DFT results

Compound; Symmetry; System; Method; Result; lab value
ThAl3; P6_3/mmc; -; r2SCAN; "ρ_calc 6.13 g/cm3; formation energy ΔEcp relative to the most competing phases -37 meV atom⁻¹; cohesive energy Ec 4.61 eV/atom; density of states at the Fermi energy 0.53 per eV per atom"; "density = 6.14 g/cm³ (hexagonal, powder, experimental density; X-ray density is identical)"
MoS2 with 10^19 niobium dopant atoms per cubic centimetre, synthesized at 700 °C with the anion share set to 0.6; -; -; HSE06 defect energies in mass action; "log₁₀ of the free-hole density nh in cm⁻³ 17.91; dopant supersaturation -0.526 eV"; -
H-form Ge-substituted ATS-type GaPO4; -; -; r²SCAN-D4; "E_bind(NH3) 111 kJ/mol; E_bind(H2O) 66.4 kJ/mol; E_bind(PH3) 41.6 kJ/mol"; -
Cu2B3N3I2(0001) surface; P321; another cut of the same face; r²SCAN+rVV10; γ_surf 0.33 J m-2; -
InRh3V4O16; P2/m; -; r2SCAN; "ρ_calc 4.95 g/cm3; cohesive energy Ec 5.41 eV/atom"; -
RePt2Au2; P-3m1; face: (0 0 1); r²SCAN, with faces that a learned potential relaxed and DFT didn't; E_form of a 5 nm particle from MLFF-relaxed slabs not re-relaxed in DFT 0.232 eV/atom; -
GaN: GaN with 1 Si added and 2 Ga removed, in charge state −2, structure 202a41; -; -; r2SCAN; energy difference ΔE with respect to the starting configuration -0.57 eV; -
kyanite (Al2SiO5); P-1; -; DD-r²SCANH; calculated Eg 9.91 eV; band gap = 9.4 eV (kyanite, 300 K, normal-incidence specular reflectance)
B-type CoSi2/Si (1/3 B in plane 0, doping 2 × 10²⁰ cm⁻³); -; -; PBEsol; "work of separation (WoS) 3.22 J m-2; depth of the Fermi level in the slab's own bands 0.00 eV"; -
K4Y3Cu3S8; C2/m; element: Cu; PET-MAD, harmonic (on a structure that the potential relaxed and DFT didn't); "lowest Γ-point optical phonon frequency from a machine-learned potential (negative if imaginary) 26 cm⁻¹; ML-potential frequency of the top Gamma-point phonon excluding the LO shift 389 cm⁻¹; MLIP-predicted frequency of the softest cell-doubling mode (negative for an unstable mode) 12 cm⁻¹; most negative phonon frequency (MLIP, 0 if no imaginary modes) 0 cm⁻¹; phonon ω_max (MLIP) 395 cm⁻¹; first moment of the normalised phonon DOS from a machine-learned potential 173 cm⁻¹"; -
HfO2: monoclinic HfO2 with 1 N and 1 Si added, and 1 O removed, in charge state +2, structure a77916; -; -; PBEsol; energy difference ΔE with respect to the starting configuration -1.18 eV; -
NaBa3TaO6; R-3c; -; r2SCAN; enthalpy of formation -2.99 eV/atom; -